Computed values

[PET-MAD-S 1.6 (machine-learned potential)] TaIn intermetallic in Pm-3m, no. 221: enthalpy of mixing ΔH_mix with respect to pure Im-3m tantalum and Im-3m indium = 431.6 meV atom⁻¹
[PET-OMAD-S (machine-learned potential)] Ta3In5 in Im-3m (remark: doubtful: the cell and its end members may not have kept one structure): enthalpy of mixing ΔH_mix with respect to pure Im-3m tantalum and Im-3m indium = 420.0 meV atom⁻¹